DFT results

an O vacancy near the interface of GeO2 on Ge(001), 4.9 Å into the amorphous GeO2 from interface 2, at a site bonded to 2 Ge by HSE06 (remark: one site in one model; a metastable level; this method missed its lab check) -> transition level above valence band of Ge (-1/-2) 0.26 eV, transition level below conduction band of Ge (-1/-2) 0.41 eV, transition level above valence band of amorphous GeO2 (-1/-2) 3.57 eV, transition level below conduction band of amorphous GeO2 (-1/-2) 1.62 eV